When hexagonal MnIrAl in P63/mmc, No. 194 is calculated with DFT (r2SCAN), the density is 10.65 g/cm³, the energy above competing phases is 87 meV/atom, the cohesive energy is 5.28 eV/atom and the states at Fermi level is 0.42 per eV per atom.
We ran PBE+U on La2CoIrO6 in P21/c and found that its volume is 12.9 Å³ per atom.
When monoclinic AgZnI3 in Cm, No. 8 is calculated with r2SCAN+rVV10, the calculated least direct gap is 2.39 eV.
We ran DFT (r2SCAN) on hexagonal ThCuGa in P63mc, No. 186 and found that its volume is 20.9 Å³ per atom.
When NaC6 in P63/mmc (compare: mixture) is calculated with LDA against the same mixture, the energy in LDA above the mixture of its competing phases is -2 meV per atom.
When LaLuN2 in R-3m is calculated with hybrid DFT (HSE06), the calculated band gap is 0.93 eV.
When orthorhombic Li3CuS2 in Ibam, No. 72 is calculated with DFT (r2SCAN), the density is 2.57 g/cm³, the energy above competing phases is 7 meV/atom and the cohesive energy is 3.60 eV/atom.
When monoclinic BaMn3S4 in P2, No. 3 is calculated with DFT (r2SCAN), the net magnetic moment is 0.62 μB per atom.